First-principles data

cubic SnTiO$_{3}$ (Pm-3m, cubic) was studied in PBE+U, where its arithmetic mean of the Voigt and Reuss shear moduli equals 86.92 GPa, its Hill-averaged Young's modulus equals 223.1 GPa, its elastic stiffness constant C$_{11}$ equals 287.6 GPa, its elastic stiffness constant C$_{12}$ equals 113.5 GPa and its elastic stiffness constant C$_{44}$ equals 86.84 GPa.
NaSbSeTe (R3m, rhombohedral) was studied in PET-MAD-S 1.6 (machine-learned potential), where its arithmetic mean of the Voigt and Reuss shear moduli equals 17.19 GPa, its Hill-averaged Young's modulus equals 43.64 GPa, its elastic stiffness constant C$_{11}$ equals 62.07 GPa, its elastic stiffness constant C$_{12}$ equals 20.96 GPa, its elastic stiffness constant C$_{13}$ equals 19.52 GPa and its elastic stiffness constant C$_{33}$ equals 43.84 GPa.
Within SevenNet-0+D3(BJ) (machine-learned potential), hafnium germanate (Pc, monoclinic) is found to have an arithmetic mean of the Voigt and Reuss shear moduli of 82.62 GPa, a Hill-averaged Young's modulus of 217.0 GPa, a Poisson's ratio (Hill) of 0.313, an isotropic aggregate V$_{P}$ of 6.060 km s⁻¹, an isotropic aggregate V$_{S}$ of 3.161 km s⁻¹ and a Debye characteristic temperature from elastic data of 480.1 K.
ScGaAl2N4 (Cm) was studied in MACE-MPA-0 (machine-learned potential), where its arithmetic mean of the Voigt and Reuss shear moduli equals 78.06 GPa, its Hill-averaged Young's modulus equals 201.8 GPa, its Poisson's ratio (Hill) equals 0.293, its isotropic aggregate V$_{P}$ equals 8.225 km s⁻¹, its isotropic aggregate V$_{S}$ equals 4.452 km s⁻¹ and its Debye characteristic temperature from elastic data equals 649.0 K.
CaCd3Zn2O6 (P3m1) was studied in MACE-MPA-0 (machine-learned potential), where its arithmetic mean of the Voigt and Reuss shear moduli equals 21.03 GPa, its Hill-averaged Young's modulus equals 58.61 GPa, its elastic stiffness constant C$_{11}$ equals 119.2 GPa, its elastic stiffness constant C$_{12}$ equals 74.29 GPa, its elastic stiffness constant C$_{13}$ equals 75.29 GPa and its elastic stiffness constant C$_{33}$ equals 143.3 GPa.
Within SevenNet-0 (machine-learned potential), bcc molybdenum is found to have an arithmetic mean of the Voigt and Reuss shear moduli of 15.98 GPa, a Hill-averaged Young's modulus of 46.94 GPa, an elastic stiffness constant C$_{11}$ of 321.0 GPa, an elastic stiffness constant C$_{12}$ of 217.3 GPa and an elastic stiffness constant C$_{44}$ of 5.19 GPa. As measured, it has a shear modulus of 120 GPa (polycrystal, arc-cast), a Young's modulus of 317 GPa (polycrystal, as-rolled), a C11 of 460 GPa (bcc, single crystal, 298 K), a C12 of 179 GPa (single crystal) and a C44 of 110 GPa (single crystal, 293 K, ultrasonic).
ordered Ta$_{0.5}$Nb$_{0.5}$O$_{2}$ (Cmmm, orthorhombic) was studied in MACE-MPA-0 (machine-learned potential), where its arithmetic mean of the Voigt and Reuss shear moduli equals 69.29 GPa and its Hill-averaged Young's modulus equals 188.7 GPa.
Within PET-OMAD-S (machine-learned potential), Al$_{2}$TaPO$_{8}$ (P2, monoclinic) is found to have an arithmetic mean of the Voigt and Reuss shear moduli of 112.3 GPa, a Hill-averaged Young's modulus of 290.8 GPa, a Poisson's ratio (Hill) of 0.295, an isotropic aggregate V$_{P}$ of 8.005 km s⁻¹, an isotropic aggregate V$_{S}$ of 4.318 km s⁻¹ and a Debye characteristic temperature from elastic data of 688.6 K.
Within SevenNet-l3i5 (machine-learned potential), chromium (Im-3m, cubic) is found to have an arithmetic mean of the Voigt and Reuss shear moduli of 87.71 GPa, a Hill-averaged Young's modulus of 236.2 GPa, an elastic stiffness constant C$_{11}$ of 342.7 GPa, an elastic stiffness constant C$_{12}$ of 213.2 GPa, an elastic stiffness constant C$_{44}$ of 107.5 GPa and a Poisson's ratio (Hill) of 0.346. In the lab, Cr (Im-3m) shows a shear modulus of 115 GPa (293 K, isotropic aggregate), a Young's modulus of 279 GPa (293 K), a C11 of 339.8 GPa (bcc, 298 K), a C12 of 67.8 GPa (single crystal, 293 K), a C44 of 99 GPa (bcc, 298 K) and a Poisson's ratio of 0.21 (isotropic).
HfTiCN (P3m1) was studied in PET-OMAD-S (machine-learned potential), where its arithmetic mean of the Voigt and Reuss shear moduli equals 133.6 GPa, its Hill-averaged Young's modulus equals 337.0 GPa, its elastic stiffness constant C$_{11}$ equals 449.1 GPa, its elastic stiffness constant C$_{12}$ equals 138.1 GPa, its elastic stiffness constant C$_{13}$ equals 117.9 GPa and its elastic stiffness constant C$_{33}$ equals 472.0 GPa.
Within DFT (PBE), ordered GaSb$_{0.25}$As$_{0.75}$ (P-43m, cubic) (on the lattice of In4SbAs3) (remark: doubtful) is found to have an arithmetic mean of the Voigt and Reuss shear moduli of 22.20 GPa, a Hill-averaged Young's modulus of 45.61 GPa, an elastic stiffness constant C$_{11}$ of 40.94 GPa, an elastic stiffness constant C$_{12}$ of 3.66 GPa, an elastic stiffness constant C$_{44}$ of 24.94 GPa and a Poisson's ratio (Hill) of 0.027.
Within PET-MAD-S 1.6+D3(BJ) (machine-learned potential), ordered Ga$_{0.8}$Al$_{0.2}$As (I-4, tetragonal) is found to have an arithmetic mean of the Voigt and Reuss shear moduli of 40.92 GPa, a Hill-averaged Young's modulus of 102.3 GPa, a Poisson's ratio (Hill) of 0.250, an empirical Vickers hardness estimate of 6.178 GPa, an isotropic aggregate V$_{P}$ of 4.940 km s⁻¹ and an isotropic aggregate V$_{S}$ of 2.852 km s⁻¹.
CsGaSeTe (Fmmm, orthorhombic) was studied in PET-OMAD-S (machine-learned potential), where its arithmetic mean of the Voigt and Reuss shear moduli equals 11.40 GPa, its Hill-averaged Young's modulus equals 28.77 GPa, its Poisson's ratio (Hill) equals 0.262, its isotropic aggregate V$_{P}$ equals 2.608 km s⁻¹, its isotropic aggregate V$_{S}$ equals 1.482 km s⁻¹ and its Debye characteristic temperature from elastic data equals 153.4 K.
Within MACE-MPA-0 (machine-learned potential), HfTi2Ta2N5 (R3m) is found to have an arithmetic mean of the Voigt and Reuss shear moduli of 93.41 GPa, a Hill-averaged Young's modulus of 252.0 GPa, an elastic stiffness constant C$_{11}$ of 388.6 GPa, an elastic stiffness constant C$_{12}$ of 196.1 GPa, an elastic stiffness constant C$_{13}$ of 238.3 GPa and an elastic stiffness constant C$_{33}$ of 381.0 GPa.
Within Stillinger-Weber (force field), ordered ZnS$_{0.8}$Se$_{0.2}$ (R3m, rhombohedral) is found to have an arithmetic mean of the Voigt and Reuss shear moduli of 27.09 GPa, a Hill-averaged Young's modulus of 73.29 GPa, an elastic stiffness constant C$_{11}$ of 117.8 GPa, an elastic stiffness constant C$_{12}$ of 63.80 GPa, an elastic stiffness constant C$_{13}$ of 63.38 GPa and an elastic stiffness constant C$_{33}$ of 130.0 GPa.
GaAlNP (P3m1) was studied in SevenNet-0 (machine-learned potential), where its arithmetic mean of the Voigt and Reuss shear moduli equals 26.22 GPa, its Hill-averaged Young's modulus equals 69.08 GPa, its elastic stiffness constant C$_{11}$ equals 78.96 GPa, its elastic stiffness constant C$_{12}$ equals 28.87 GPa, its elastic stiffness constant C$_{13}$ equals 70.11 GPa and its elastic stiffness constant C$_{33}$ equals 179.6 GPa.